First-principles data

At the r2SCAN+rVV10 on rescaled rev-vdW-DF2 geometries level, a layer of atomic O on the ferromagnetic Ni(111) surface (4.2 O atoms/nm²) (remark: the same calculation in rev-vdW-DF2 missed its lab check on pure metals) shows a mean adsorption energy per O atom, O taken from gaseous H₂O minus H₂, negative if exothermic of -0.07 eV.
At the RPBE level, an individual Nb adatom at the Pt(111) B-step with triangular microfacets (remark: the same calculation in r2SCAN+rVV10 missed its lab check on metal adatoms; the adatom is metastable, as it's lower once it enters or rearranges the surface; the program warned about an electronic state) shows an E_ads at the step foot (vs. free atom, negative = bound) of -7.374 eV.
According to r2SCAN meta-GGA, an O atom (neighbours Zn at 1.92 Å (which has 4 O), Zn at 2.01 Å (5 O), In at 2.03 Å (6 O), In at 2.54 Å (5 O)) in amorphous indium gallium zinc oxide with an atomic ratio of In:Ga:Zn = 2:1:3 (defect-free, quenched sample 4) (remark: not checked against measurements; a learned potential made the glass) has an initial-state O 1s core-level shift (CLS) from the mean O binding energy in the defect-free film of -0.34 eV.
According to PBE0-D3(BJ)/SMD//B3LYP-D4 with no outer waters, the aqueous conversion of [Mg(C3H2O4)(OH)(H2O)3]⁻ (octahedral, singlet, ligand bound by 2 carboxyl O) to [Mg(C3H2O4)(OH)(H2O)2]⁻ (trigonal bipyramidal, singlet, ligand bound by 2 carboxyl O) (balanced by liquid water; ligand, in any protonation state: malonate) (remark: not checked against measurements) has a ΔG°(25 °C) of -6.1 kJ mol⁻¹.
At the PBE0-D3(BJ)/SMD//B3LYP-D4 level, hydrolytic Si–Cl bond cleavage by aqueous acid (H₃O⁺) in the Si(SiH₃)₃–Cl cluster model of halogen-etched Si (1 further explicit water, etchant at 1 mol/L, direct path with no adduct) (remark: this method missed its lab check; with so few waters the separated reactants lie too high, so the etchant seems too reactive) shows a Gibbs free energy of association of the separated reactants into the reactant complex at 25 °C of 30.8 kJ mol⁻¹.
According to PBE0-D3(BJ)/SMD//B3LYP-D4 with no outer waters, the aqueous conversion of [Ga(C8H4O4)(H2O)4]⁺ (octahedral, singlet, ligand bound by 2 carboxyl O) to [Ga(C8H5O4)(OH)(H2O)3]⁺ (trigonal bipyramidal, singlet, ligand bound by 1 carboxyl O, protonated at carboxyl O) (balanced by liquid water; ligand, in any protonation state: phthalate) (remark: not checked against measurements) has a ΔG°(25 °C) of 7.0 kJ mol⁻¹.
According to HSE06 hybrid DFT, Hf on Ge's site next to Si on Ge's site in α-quartz GeO2 [P3121] (charge +1, spin 1/2, about C1 symmetry, nucleus: Si with 4 O at 1.59 to 1.69 Å, part of the defect, 1.69 Å from the atom with the most spin) (remark: HSE06, which gave the structure, may spread the hole too far; the isotropic part lacks core polarization) has an isotropic part of the ²⁹Si hyperfine tensor of 29.9 MHz and a b(²⁹Si) (A∥ = a + 2b) of 0.85 MHz.
According to r2SCAN meta-GGA, a Zn atom (bonded to 5 O; 3.99 Å from the defect) at interstitial H (charge +1; as a hydroxyl; nearest metals Ga at 2.5 Å, Ga at 2.6 Å, Ga at 2.6 Å, Ga at 3.1 Å and Ga at 3.2 Å) in amorphous indium gallium zinc oxide with an atomic ratio of In:Ga:Zn = 1:4:1 (remark: such values missed their lab check; a learned potential made the glass) has a C_Q(⁶⁷Zn) of 15.3 MHz and an electric-field-gradient (EFG) asymmetry η of 0.63.